Simulation summary

HSEsol gives Yb2Ti2O7 [Fd-3m] (+4.5% biaxial strain in the (001) plane) (remark: 4f levels left out) a calculated Eg (direct) of 3.554 eV.
PBEsol predicts that NiPd₂Zn [P4/mmm, No. 123] has an elastic stiffness coefficient c13 of 168.6 GPa, an elastic stiffness coefficient c33 of 232.7 GPa, an elastic stiffness coefficient c44 of 113.2 GPa, a Poisson's ratio νH in the Hill approximation of 0.381, a longitudinal wave speed cL in a polycrystal of 4.821 km s⁻¹ and a shear sound speed (polycrystalline) of 2.117 km s⁻¹.
PET-MAD-S 1.6 (machine-learned potential) gives BaAlPb [P-6m2] a B0 of 36 GPa.
PBE0 gives Pb2ZrTiO6 [P4mm] a calculated Eg (direct) of 4.728 eV.